First-principles data

Crystal & Theory & Si-C bond distance to the departing ligand in the reactant complex [angstrom] & Total WMBO to the leaving ligand & Relaxed bond stiffness (inverse compliance) of the bond being cleaved [N/m] & Bader charge of the leaving ligand in the reactant [e] & De to unrelaxed fragments [kJ/mol] \\
\hline
gas-phase reaction SiMe3(OSiH3) → SiMe2(OSiH3) + Me & PBE0-D3(BJ) & 1.866 & 0.86 & 290 & -0.71 & 431 \\
gas-phase reaction SiPh(NMe2)3 → Si(NMe2)3 + Ph & PBE0-D3(BJ) & 1.875 & 0.80 & 287 & -0.73 & 446 \\
the gas-phase reaction Si(nPr)(OMe)3 → Si(OMe)3 + nPr & PBE0-D3(BJ) & 1.853 & 0.82 & 302 & -0.69 & 428 \\
gas-phase reaction SiMe3Et → SiMe2Et + Me & PBE0-D3(BJ) & 1.876 & 0.89 & 281 & -0.71 & 424 \\